Calculated properties

SnZnN2 (11-20) [#156] / HSE06, as a correction to r2SCAN+rVV10 / ionisation energy by HSE06 4.82 eV / electron affinity by HSE06 2.83 eV
FeSr2SbO6 (100) [#12] / HSE06, as a correction to r2SCAN+rVV10 (remark: from the mean of two faces 2.2 eV apart; about 1.6 eV more on a face of like energy) / ionisation energy by HSE06 5.49 eV / electron affinity by HSE06 2.02 eV
Ga2SeS [P3m1], (0001) surface / HSE06, as a correction to r2SCAN+rVV10 (remark: from the mean of two unlike faces) / ionisation energy by HSE06 5.38 eV / electron affinity by HSE06 3.82 eV
GaSmTe2 (101) [#11] / HSE06, as a correction to r2SCAN+rVV10 (remark: about 0.4 eV less on a face of like energy; 4f levels left out) / ionisation energy by HSE06 4.76 eV / electron affinity by HSE06 at the most stable face 3.61 eV
Y3CoO6 [R-3], (21-34) surface, against: CdTe / HSE06, as a correction to r2SCAN+rVV10 (remark: about 0.6 eV more on a face of like energy) / ionisation energy by HSE06 5.97 eV / electron affinity by HSE06 1.44 eV
Sc2Sr3O6 (001) [#139] / HSE06, as a correction to r2SCAN+rVV10 (remark: about 0.5 eV more on a face of like energy) / ionisation energy by HSE06 5.42 eV / electron affinity by HSE06 1.36 eV
Bi2Se2S (0001) [#166], against: InP / HSE06, as a correction to r2SCAN+rVV10 / ionisation energy by HSE06 5.74 eV / electron affinity by HSE06 5.08 eV
NiCs2As2 (010) [#63] / HSE06, as a correction to r2SCAN+rVV10 / ionisation energy by HSE06 2.06 eV / electron affinity by HSE06 at the most stable face 0.54 eV
ZnCu2SiSe2S2 (-111) [#1] / HSE06, as a correction to r2SCAN+rVV10 (remark: from the mean of two faces 0.7 eV apart; a learned potential puts a cut that couldn't be used 0.14 J/m² lower) / ionisation energy by HSE06 6.59 eV / electron affinity by HSE06 at the most stable face 4.15 eV
double perovskite MoNiBa2O6 (111) / HSE06, as a correction to r2SCAN+U+rVV10 (remark: about 1.4 eV more on a face of like energy) / ionisation energy by HSE06 5.47 eV / electron affinity by HSE06 at the most stable face 1.83 eV
KDyTe2 [R-3m], (10-14) surface / HSE06, as a correction to r2SCAN+rVV10 (remark: 4f levels left out) / ionisation energy by HSE06 4.90 eV / electron affinity by HSE06 at the most stable face 2.99 eV
SnMgCu2Te4 (001) [#121] / HSE06, as a correction to r2SCAN+rVV10 / ionisation energy by HSE06 5.11 eV / electron affinity by HSE06 4.18 eV
HgCu2SiSeS3 (010) [#31], against: water / HSE06, as a correction to r2SCAN+rVV10 / ionisation energy by HSE06 5.72 eV / electron affinity by HSE06 4.22 eV
Ba3BO3As (10-12) [#194] / HSE06, as a correction to r2SCAN+rVV10 (remark: about 0.8 eV more on a face of like energy) / ionisation energy by HSE06 2.29 eV / electron affinity by HSE06 0.04 eV
O3-CoNaO2 (10-14) [#166] / HSE06, as a correction to r2SCAN+rVV10 / ionisation energy by HSE06 5.42 eV / electron affinity by HSE06 1.31 eV
SrSiTeO6 (2-1-12) [#149] / HSE06, as a correction to r2SCAN+rVV10 / ionisation energy by HSE06 8.13 eV / electron affinity by HSE06 at the most stable face 2.40 eV
BaTe3 (101) [#113] / HSE06, as a correction to r2SCAN / ionisation energy by HSE06 5.15 eV / electron affinity by HSE06 3.63 eV
Li2TcI6 [R-3], (0001) surface / HSE06, as a correction to r2SCAN+rVV10 / ionisation energy by HSE06 6.63 eV / electron affinity by HSE06 4.83 eV
SrTe2 (112) [#140] / HSE06, as a correction to r2SCAN+rVV10 (remark: about 0.4 eV more on a face of like energy) / ionisation energy by HSE06 4.15 eV / electron affinity by HSE06 at the most stable face 3.34 eV
spinel Cr2HgO4 (100) / HSE06, as a correction to r2SCAN+rVV10 / ionisation energy by HSE06 6.03 eV / electron affinity by HSE06 at the most stable face 3.62 eV
Fe2TiSi [Fm-3m], (110) surface / HSE06, as a correction to r2SCAN+rVV10 / ionisation energy by HSE06 4.66 eV / electron affinity by HSE06 2.73 eV
defect chalcopyrite Ga2ZnSe4 (100) / HSE06, as a correction to r2SCAN+rVV10 (remark: about 0.4 eV less on a face of like energy) / ionisation energy by HSE06 6.96 eV / electron affinity by HSE06 at the most stable face 4.40 eV
InAsO3 (001) [#62] / HSE06, as a correction to r2SCAN+rVV10 / ionisation energy by HSE06 6.40 eV / electron affinity by HSE06 at the most stable face 2.98 eV
chalcophanite (ZnMn3O7·3H2O), (0001) surface plane / HSE06, as a correction to r2SCAN+U+rVV10 / ionisation energy by HSE06 7.02 eV / electron affinity by HSE06 at the most stable face 3.38 eV